GaBO2S [Ima2], applied [010]–[001] shear of +2.4%
functional: PBEsol
mean distance to the nearest neighbour: 1.668 Å
shortest distance from B to its first shell of neighbours: 1.366 Å
longest distance from B to its first shell of neighbours: 1.414 Å